DFT results

Calculations on an O atom (bonded to 1 In and 2 Ga; 3.25 Å from the defect) at interstitial H (charge +1; as a hydroxyl; nearest metals Ga at 2.5 Å, Ga at 2.7 Å, In at 2.8 Å, Ga at 3.3 Å and Ga at 3.9 Å) in amorphous InGaZnO4 of low density (4.75 g/cm³) with LAK on r²SCAN geometries (remark: such values missed their lab check; a learned potential made the glass; includes a lasting rearrangement of the glass) yield a ¹⁷O quadrupole coupling constant (C_Q) of 4.41 MHz.